Simulation summary

## zinc-blende CdS (F-43m), interstitial Fe
DD-RSH-CAM results
remark: a lower state may be missing; less sure for a partly filled d or f shell; a charge may not be stable; this method missed its lab check
transition level ε(+3/+2) measured from the VBM: 0.23 eV
transition level ε(+3/+2) measured down from the CBM: 2.45 eV

## zinc-blende indium phosphide (F4̄3m, no. 216), Ta-for-In substitution, μ_tot(q = +1) = 1 μB, μ_tot(q = 0) = 2 μB
DFT (r2SCAN) results
remark: this method missed its lab check
transition level ε(+1/0) measured from the VBM: 0.72 eV
transition level ε(+1/0) measured down from the CBM: 0.31 eV